Crystal, System, Functional, Remark, Harmonic O–H stretch wavenumber [cm^-1], O–H bond distance [angstrom], Bader net charge on hydrogen [e]
"hydrogen interstitial defect in a-In-Sn-O, In/Sn = 1/1", "q = -1, H attached to an O that binds Sn at 2.11 Å and 2.25 Å, with the second-nearest O 2.05 Å from H", r2SCAN, a learned potential made the glass; this method's wavenumbers just missed their lab check, 3540, 0.976, 0.60
interstitial hydrogen in amorphous indium tungsten zinc oxide (In:W:Zn = 3:1:2), "charge +1, hydroxyl O bonded to Zn at 2.03 Å and In at 2.24 and 2.40 Å, next O at 2.33 Å from H", r2SCAN, a learned potential made the glass; this method's wavenumbers just missed their lab check, 3658, 0.972, 0.61
"hydrogen interstitial defect in a-In-Y-O, In/Y = 5/1", "OH species in charge state -1, O–In bond length 2.17 Å, O–Y bond length 2.25 Å, nonbonded H···O 1.82 Å to the next O", r2SCAN, a learned potential made the glass; this method's wavenumbers just missed their lab check, 3257, 0.988, 0.59
"hydrogen interstitial defect in a-In-Sb-O, In/Sb = 5/1", "OH species in charge state +1, O–Sb bond length 2.03 Å, O–In bond length 2.35 Å, nonbonded H···O 1.8 Å to the next O", r2SCAN, a learned potential made the glass; this method's wavenumbers just missed their lab check, 3296, 0.988, 0.62
interstitial hydrogen in amorphous indium aluminum zinc oxide (In:Al:Zn = 3:1:2), "q = +1, H attached to an O that binds In at 2.10 Å and 2.25 Å, with the second-nearest O 1.79 Å from H", r2SCAN, a learned potential made the glass; this method's wavenumbers just missed their lab check, 3284, 0.987, 0.60
interstitial H in amorphous In-Al oxide (In:Al = 2:1), "charge -1, as a hydroxyl whose O is bonded to Al at 1.82 Å, In at 2.16 Å, with the next O 1.44 Å from H", r2SCAN, a learned potential made the glass; this method's wavenumbers just missed their lab check, 2773, 1.009, 0.64
"hydrogen interstitial defect in a-Sn-Zn-O, Sn/Zn = 1/2", "charge state +1, H forms a hydroxyl on an O with two Zn neighbours (1.99, 2.05 Å) and one Sn (2.20 Å), nearest other O 1.55 Å from H", r2SCAN, a learned potential made the glass; this method's wavenumbers just missed their lab check, 2678, 1.018, 0.63